PBEsol predicts that the (100) surface of MgLa2Y in C2/m (10.5 Å film) has a surface energy of 0.92 J/m².